1. Si₂H₆* → 2 SiH₃* step on the Ni/Si-terminated NiSi(111) surface at a precoverage of 1.7 CH₂CHCH₂ per nm², A = 1.16 nm²: r2SCAN+rVV10//rev-vdW-DF2 (remark: the same calculation in rev-vdW-DF2 missed its lab check on clean surfaces' barriers; the saddle has no imaginary mode on a rigid slab; the surface itself rearranges; an earlier saddle may be higher) reverse reaction barrier with respect to separately adsorbed products 1.58 eV, transition-state energy relative to the gas-phase reactant -0.46 eV
2. decomposition of surface-bound HCOOH to surface-bound CHOH and O on Ru(0001) with 5.9 coadsorbed CH₃ per nm², A = 1.02 nm²: RPBE//rev-vdW-DF2 (remark: an adsorbed state may be short-lived) reverse reaction barrier with respect to separately adsorbed products 0.92 eV
3. dissociation of adsorbed SiH₃Cl into adsorbed SiH₃ and adsorbed Cl on the Si-terminated (011) surface of PtSi (b < a < c setting) precovered with 15.8 Si per nm², A = 1.58 nm²: optB88-vdW//rev-vdW-DF2 (remark: the same calculation in rev-vdW-DF2 missed its lab check on clean surfaces' barriers; the surface itself rearranges; the layer rearranges into a lower form than its reference; the search may have missed a lower arrangement of the layer) reverse reaction barrier with respect to separately adsorbed products 2.03 eV
4. HCOOH* → HCOO* + H* on Ir(111) at a MeCp precoverage of 1.9 nm⁻², A = 1.61 nm²: RPBE//rev-vdW-DF2 reverse reaction barrier with respect to separately adsorbed products 0.59 eV
5. O₂* → 2 O* on acac-precovered Rh(211) (1.7 acac/nm²), 1.78 nm² cell, acac: acetylacetonate: rev-vdW-DF2 (remark: this method missed its lab check on clean surfaces' barriers) reverse reaction barrier with respect to separately adsorbed products 2.61 eV
6. the reaction HCOOH* → HCO* + OH* on Mo(321) precovered with 3.0 (CH3)3CN per nm², 1.67 nm² cell: optB88-vdW//rev-vdW-DF2 (remark: the same calculation in rev-vdW-DF2 missed its lab check on clean surfaces' barriers; the layer has a lower arrangement that the search missed; counts from the reactant's rearranged layer; the top may be too high, as its layer is in a higher form than the reactant's; the search may have missed a lower arrangement of the layer) reverse reaction barrier with respect to separately adsorbed products 2.16 eV
7. elementary step SiH₂Cl₂* → SiH₂Cl* + Cl* on the Si termination of tetragonal WSi₂(112) at 18.5 nm⁻² W precoverage, A = 1.24 nm²: rev-vdW-DF2 (remark: this method missed its lab check on clean surfaces' barriers; an adsorbed state may be short-lived; the layer is metastable; only an estimate, as no saddle converged; further bonds break past the saddle) reverse reaction barrier with respect to separately adsorbed products 1.23 eV
8. elementary step SiH₂Cl₂(ads) → SiHCl₂(ads) + H(ads) on CO-precovered (5.7 nm⁻²) δ-Ni₂Si(100) with Ni termination, indexed in the b < a < c setting, A = 1.05 nm²: optB88-vdW//rev-vdW-DF2 (remark: the same calculation in rev-vdW-DF2 missed its lab check on clean surfaces' barriers; the layer rearranges into a higher form than its reference, and a lower one may exist) reverse reaction barrier with respect to separately adsorbed products 0.11 eV, transition-state energy relative to the gas-phase reactant -1.21 eV, change in transition-state energy from the clean surface, with both energies relative to the gas 0.43 eV
9. reaction SiH₄(a) + Br(a) → SiH₃(a) + HBr(a) on Si-terminated (112) tetragonal MoSi₂ precovered to 6.5 Br per nm², A = 1.24 nm²: rev-vdW-DF2 (remark: this method missed its lab check on clean surfaces' barriers; the surface itself rearranges; the layer rearranges into a higher form than its reference, and a lower one may exist; the layer has a lower arrangement that the search missed) reverse reaction barrier with respect to separately adsorbed products 1.12 eV
10. the reaction SiHI2* → SiHI* + I* on Ru/Si-terminated CsCl-type RuSi(110) precovered with 14.4 Si per nm², 0.97 nm² cell: optB88-vdW//rev-vdW-DF2 (remark: the same calculation in rev-vdW-DF2 missed its lab check on clean surfaces' barriers; the surface itself rearranges) reverse reaction barrier with respect to separately adsorbed products 0.65 eV
11. the reaction SiH2Cl2* → SiHCl2* + H* on Si-terminated NbSi2(10-12) precovered with 6.5 Br per nm², 1.53 nm² cell: optB88-vdW//rev-vdW-DF2 (remark: the same calculation in rev-vdW-DF2 missed its lab check on clean surfaces' barriers; the surface itself rearranges; the layer rearranges into a higher form than its reference, and a lower one may exist) reverse reaction barrier with respect to separately adsorbed products 0.82 eV, transition-state energy relative to the gas-phase reactant 0.88 eV
12. the reaction SiHI2* → SiI2* + H* on Si-terminated Mo3Si(110) precovered with 4.4 Cl per nm², 1.35 nm² cell: RPBE//rev-vdW-DF2 reverse reaction barrier with respect to separately adsorbed products 0.10 eV